DFT results

Calculations on FLaSe [P63/mmc] with r2SCAN yield a static dielectric constant ε0 of 18.7. Calculations on electron carriers in O6Se2Te [P21/c] with HSE06+SOC yield a thermopower S with 1e+18 carriers/cm³ at 600 K of -540 μV/K, a thermopower S with 1e+19 carriers/cm³ at 600 K of -346 μV/K, a thermopower S with 1e+20 carriers/cm³ at 600 K of -184 μV/K and a thermopower S with 1e+21 carriers/cm³ at 600 K of -92 μV/K. Calculations on As4Fe [C2221] with r2SCAN yield an elastic tensor component C11 of 268 GPa, an elastic tensor component C12 of 69.3 GPa, an elastic tensor component C13 of 34.4 GPa, an elastic tensor component C22 of 219 GPa, an elastic tensor component C23 of 30.5 GPa and an elastic tensor component C33 of 251 GPa. With r2SCAN+SOC, we obtain for Ta3S5 [P1] (remark: The undoped crystal's own electrons and holes change the coefficient by 10 μV/K or more up to 10²⁰ per cm³ at 300 K, up to 10²⁰ at 600 K and up to 10²⁰ at 900 K, and the second set's often at heavier doping and lower temperature too. Those values hang on the overlap, and on giving electrons and holes the same relaxation time. r2SCAN can close a real gap. HSE06 gives these bands no gap) an intrinsic Seebeck coefficient along the direction of highest electrical conductivity at 300 K of 18 μV/K, an intrinsic Seebeck coefficient along the direction of highest electrical conductivity at 600 K of 37 μV/K, an intrinsic Seebeck coefficient along the direction of highest electrical conductivity at 900 K of 70 μV/K, an undoped Seebeck coefficient along the second-best conducting direction at 300 K of -18 μV/K, an undoped Seebeck coefficient along the second-best conducting direction at 600 K of 10 μV/K and an undoped Seebeck coefficient along the second-best conducting direction at 900 K of 34 μV/K. Calculations on AgCd2InS4 [I-42m] with r2SCAN yield an ordinary refractive index of 2.451 and a n (E ∥ c) of 2.438. With r2SCAN, we obtain for ScRuSi [P-62m] a temperature coefficient of resistivity at 300 K of 0.40 % per K, a ρ(77 K) of 8.7 uOhm cm, an electrical resistivity ρ at 300 K of a 8 nm wire oriented along the most favourable of the three axes of 42 uOhm cm, a current-weighted carrier mean free path ℓ (300 K) of 4.1 nm, a Drude momentum relaxation time at 300 K of 9.3 fs and an electronic thermal conductivity from the Wiedemann–Franz law at 300 K of 8.3 W/mK. Calculations on LaSe6Y3 [P21/m] with r2SCAN+rVV10 yield an rms displacement of Se along the a axis at 298 K of 0.091 Å, a b-axis RMS displacement of Se at 298 K of 0.092 Å and a √⟨u_c²⟩ of Se at 298 K of 0.090 Å. Calculations on AgInAl4Te8 [C2] with r2SCAN+rVV10 and r2SCAN yield a max. thickness-shear k² of 0.5 %, a maximum e31,f of a clamped film of 0.13 C m⁻² and a highest figure of merit for piezoelectric energy harvesting of 0.17 GPa.